BEEF-vdW gives cubic CoMoNbTi (space group #216) (remark: doubtful) a mean Fermi velocity of 3.183 10⁵ m/s.
r2SCAN gives 1T-silicon ditelluride (+2% strain along the [11-20] axis, no transverse cell relaxation) a mean Fermi velocity of 4.750 10⁵ m/s.
LDA predicts that tetragonal PdV (space group #129) (using the TaPd cell parameters) (remark: doubtful) has a mean Fermi velocity of 2.304 10⁵ m/s.
vdW-DF2 gives tetragonal TaZr2 (space group #139) (remark: doubtful) a mean Fermi velocity of 2.556 10⁵ m/s.